Compound; Symmetry; Case; Theory; Remark; Result; observed
Au2SnSe3; Imm2, No. 44; -; PET-MAD-S 1.6 (machine-learned potential); -; energy of formation -0.1 eV/atom; -
MgZrBi2; R-3m, No. 166; uniaxially strained by +0.5% along [0001]; LDA; -; theoretical band gap 0.0 eV; -
HfW2VN2; P4mm, No. 99; -; SevenNet-0 (machine-learned potential); -; lowest optical phonon at the zone centre (negative if imaginary) 82.90 cm⁻¹; -
27R-SiC; -; ε_biax = +2% in the (0001) plane; PBEsol; -; theoretical band gap 1.8 eV; unstrained SiC (2H, P63mc): band gap = 3.3 eV (298 K, indirect, approximate)
GaAlBP3; C2221, No. 20; [010]–[001] shear strain: +4.5%; PBEsol; -; hole mass (harmonic mean over directions) 0.347 m_e; -
RhCo; R-3m; at 3 GPa; LDA; doubtful; volume 12 Å³/atom; -
tetragonal SnP; -; ε_biax = -2% in the (001) plane; PBE; -; "density of states within about 0.2 eV of the Fermi level 0.242 states/eV per atom; mean Fermi velocity 13.54 10⁵ m/s; energy relative to the unstrained cell 10.99 meV/atom; mean in-plane stress, positive in tension -4.053 GPa"; -
Ti3V3C2N4; C2/m, No. 12; +2.4% biaxial strain parallel to (001), zero out-of-plane strain; GFN1-xTB (tight binding); -; "energy relative to the unstrained cell 16.98 meV/atom; mean in-plane stress, positive in tension 11.64 GPa"; -